BaSe₆Ta₂ (space group No. 162) by DFT-PBEsol => calculated band gap 0.89 eV
AsLaRh (space group No. 109), (001) biaxial strain, ε = -0.75% by DFT-PBEsol (remark: without LO-TO splitting) => highest zone-center phonon frequency 254 cm⁻¹
Ca₃O₆Se (space group No. 148) by DFT-PBEsol => formation energy -2.26 eV per atom
Co₅Hf (space group No. 65) by HSEsol (remark: doubtful: the run may have ended in a false, metastable or unconverged electronic or spin state) => net magnetic moment 1.20 μB per atom